compound & system & theory & remark & result \\
\hline
a-InGaZnO4 (cooling rate 270 K/ps) & O atom (bonded to 1 In, 1 Ga and 2 Zn; 3.25 Å from the defect) at an O vacancy (charge 0; the missing O was bonded to 1 In, 1 Ga and 2 Zn; nearest metals Ga at 1.5 Å, Zn at 1.8 Å, In at 2.3 Å, Zn at 2.6 Å and Ga at 3.4 Å) & HSE06 on r2SCAN geometries & such values missed their lab check; a learned potential made the glass; the structure isn't a minimum in HSE06; includes a lasting rearrangement of the glass & quadrupole coupling C_Q of ¹⁷O 3.34 MHz \\
fluorinated m-HfO2(-111) at a coverage of 18.3 F atoms nm⁻² & surface F atom (bonded to 2 Hf, and to Hf of the adsorbate; 0.7 Å below the adsorbate-free surface's top heavy atom) beside intact adsorbed HfCl4, adsorption density 0.76 nm⁻² & r2SCAN+rVV10 & the surface is metastable, as it has a lower form; partly dissociated, with a bond stretched by over 18%; a bond of the surface opens & shortest bond length F-Hf 2.16 Å; longest bond length F-Hf 2.32 Å; bond length F-Hf (to the adsorbate) 2.34 Å \\
amorphous SiO2 of ordinary density, built by bond switching & reaction Si-O + NH3 → Si-NH2 + H-O of one molecule with one Si-O bond, at one 1.64 Å bond picked for a low product, with the attacked Si bonded to 4 O, and the leaving O to 2 Si at an angle of 143° to the bond, at the transition state & r2SCAN+rVV10 & the glass is a bond-switching model & distance from the attacked Si to the leaving O 2.43 Å; distance from the attacked Si to the molecule's N 1.88 Å; distance from the molecule's N to the transferred H 1.06 Å; distance from the leaving O to the transferred H 1.59 Å \\
conversion of adsorbed CH3C(O)CHO and adsorbed oxygen into adsorbed CH3C(O)CO and adsorbed OH on Cu(111) & - & optB88-vdW//rev-vdW-DF2 & the same calculation in rev-vdW-DF2 missed its lab check & activation barrier from the separately adsorbed reactants 1.19 eV \\